DFT results

| crystal | space group | system | method | remark | work function [eV] |
|---|---|---|---|---|---|
| monoclinic PtPdZn₄(100) surface | C2/m | film thickness 12.2 Å | N12 | - | 3.56 |
| orthorhombic RuSn₄(110) surface | Ccce | film thickness 5.5 Å | r²SCAN | - | 4.56 |
| trigonal Cr₂Mn(112̄0) surface | P3̄m1 | film thickness 9.8 Å | vdW-DF3-opt1 | - | 5.12 |
| trigonal ZrCl | P3̄m1 | 2D form, 2 ML | r2SCAN+SOC | - | 4.50 |
| Y5AsSb4 | I4/mmm | (110) surface, 12.1 Å film | r2SCAN+rVV10 | - | 4.09 |
| CsKPt2O4 | Amm2 | (010) surface, 7.6 Å film | HSE | - | 3.95 |
| BaPtAuBiSb | P21/m | (010) surface, 9.6 Å film | GGA-PBEsol | - | 3.73 |
| tetragonal PrAgSb₂(101) surface | P4/nmm | film thickness 8.0 Å | GGA-PBEsol | - | 4.51 |
| trigonal Co₃PtNi₂(112̄0) surface | P3m1 | film thickness 6.4 Å | GGA-PBEsol | - | 4.73 |
| hexagonal Sc₄InGaN₂(112̄0) surface | P6̄m2 | film thickness 4.8 Å | r2SCAN+SOC | - | 3.21 |
| GdGa2 | P6/mmm | (11-20) surface, 6.3 Å film | PBEsol+SOC | - | 4.14 |
| AuSn₄ | - | film, in (010) orientation,, about 12 Å thick, with indium in place of the outermost tin | LDA | doubtful | 4.18 |
| trigonal SrLa₂(101̄0) surface | P3̄m1 | film thickness 9.8 Å | r2SCAN+SOC | - | 2.81 |
| tetragonal Sc₃GeN(101) surface | P4/mbm | film thickness 7.1 Å | N12 | - | 2.72 |
| tetragonal FeCo₂Pt(110) surface | P4mm | film thickness 7.4 Å | r²SCAN | - | 4.78 |
| monoclinic NbTi₂SnS₈ | C2 | 2D form, 2 ML | r²SCAN | - | 5.76 |
| Mg2LaPd2 | I4/mmm | (100) surface, 8.2 Å film | r2SCAN+SOC | - | 3.52 |
| monoclinic Ru₂Ir₃Co₂(100) surface | C2/m | film thickness 8.7 Å | vdW-DF2 | - | 4.79 |
| hexagonal La₃Ir₂PtSn₃(101̄0) surface | P6̄2m | film thickness 19.4 Å | r2SCAN+SOC | - | 2.77 |
| cubic MgTaIrZn(110) surface | F4̄3m | film thickness 4.4 Å | HSE | doubtful | 4.05 |
| tetragonal AgCu₉(101) surface | P4/mmm | film thickness 7.7 Å | GGA-PBEsol | - | 4.57 |
| Ni2Se3S | C2/m | sheet, 2 layers | HSE06+D3(BJ) | doubtful | 5.04 |
| tetragonal TiAg₂Al(110) surface | P4/mmm | film thickness 8.4 Å | r²SCAN | - | 4.26 |
| YbFe2Ge2 | I4/mmm | (100) surface, 5.8 Å film | HISS | doubtful | 3.88 |